Computed values

GeHMe2(NEt2), 120 °C / B3LYP-D3(BJ) saddle energies with OrbMol vibrations in transition-state theory / decimal logarithm of the selectivity in favour of oxide 12.8
GeHMe(NMe2)2, 100 °C / B3LYP-D3(BJ) energies with OrbMol vibrations in transition-state theory / decimal logarithm of the selectivity in favour of oxide 10.3